lithium barium gallium phosphide (LiBaGaP2) (C2/m) / DFT-PBEsol / compression modulus 49 GPa
Au-Li compound Au4Li3 (Immm) / DFT-PBEsol / Debye temperature (elastic) 218.4 K
AsCaMg2Sb (P3m1), neutral vacant magnesium site (7-fold site), 45-site supercell, all Δμ = 0 relative to the elemental phases / SevenNet-0 (machine-learned potential) / formation energy E_f 1.4 eV
As4Ga4InSb(010) surface (Cm), 6.2 Å thick film / DFT-PBEsol / electron affinity (EA) 4.7 eV
tungsten vanadium oxide (WVO4) (Pbcn) / MS1 (remark: not the ground state) / total magnetic moment per atom 0.5 μB/atom
Ag2Au2Mg2ScZr (P-4m2), hafnium dopant on a zirconium site, substituted fraction x = 1/4 / DFT-r2SCAN / substitutional energy 0.2 eV
Zr4PdAu (P4/mmm) / r2SCAN+SOC / density of states N(E) averaged over approximately EF ± 0.4 eV 0.615 states/eV per atom
indium gallium selenide (InGaSe3) (C2/m) / PET-OMat-S+D3(BJ) (machine-learned potential) / enthalpy of formation -0.5 eV per atom
titanium vanadium selenide (TiV2Se6) (C2/m), two-dimensional structure, 2L / rVV10 / density of states N(E) averaged over approximately EF ± 0.2 eV 0.389 states/eV per atom / electron spin polarization in an energy window around EF 30.83 % / maximum site-projected spin moment 1.062 μ_B
Ni2SiO4 (Fd-3m), Fe substituting for Ni, 1 in 8 / r2SCAN+rVV10 / total spin magnetic moment of the cell 18 μ_B / maximum site-projected spin moment 3.427 μ_B
Pd4AuCu, (110) film, about 12 Å thick, with Cd for the outermost Au / DFT-HSE06 / density of states N(E) averaged over approximately EF ± 0.2 eV 0.523 states/eV per atom
La-Pt-Ni-Sn compound La3Pt2NiSn3, film, in (10-10) orientation,, approximately 13 Å thick, indexed in the ordered unit cell, with Y on the outermost La sites / HISS / theoretical VBM–CBM gap 0.0 eV
palladium gold selenide (Pd2AuSe3) (P-3m1), bismuth dopant on a gold site, substituted fraction x = 1/6 / DFT-HSE06 / substitutional energy -1.1 eV
CdInSbSe (R3m), zinc dopant on a cadmium site, substituted fraction x = 1/7 / mBEEF (remark: doubtful: it includes the strain energy of another functional's geometry) / substitutional energy 0.2 eV
In2Se (diindium selenide) (P6_3/mmc), lead dopant on an indium site, substituted fraction x = 1/16 / optB88-vdW / density of states N(E) averaged over approximately EF ± 0.4 eV 0.357 states/eV per atom
magnesium rhodium carbide (Mg2Rh6C) (Fm-3m), (111) face, 13.6 Å thick film / vdW-DF2 / work function 5.0 eV